r2SCAN+rVV10 gives PtLa6Br10 (space group P-1) a formation energy of -1.99 eV/atom.
r2SCAN predicts that ZnCu2GeO4(110) (space group Pc) (remark: may be polar) has a surface energy of 0.58 J/m2.